{"formula": "Ba2CuSn2F14", "sg": "C2/c, no. 15", "xc": "DFT-r2SCAN", "net magnetic moment [μB/atom]": 0.1}
{"formula": "C10H12ClCuNO4", "sg": "P-1, no. 2", "xc": "r2SCAN+rVV10", "net magnetic moment [μB/atom]": 0.0}